r²SCAN+rVV10 predicts that praseodymium-doped ZrO2 in the polar Pca2_1 phase, Pr on 6.25% of cation sites with compensating V_O on 1.56% of O sites (no applied stress, one SQS realization with cell contents Zr30Pr2O63) has a mean Born dynamical charge of Pr of 4.20 e, a mean Born dynamical charge of Zr of 5.35 e and a mean Born dynamical charge of O of -2.68 e.
r²SCAN+rVV10 gives Pr-doped tetragonal (P42/nmc) HfO2 with Pr on 6.25% of cation sites and compensating vacancies on 1.56% of O sites (no applied stress, one SQS realization with cell contents Hf30Pr2O63) (remark: the tetragonal cell is distorted, and is tetragonal only on average; the cell is held, and may deform if free) a mean Born dynamical charge of Pr of 4.14 e, a mean Born dynamical charge of Hf of 5.21 e and a mean Born dynamical charge of O of -2.61 e.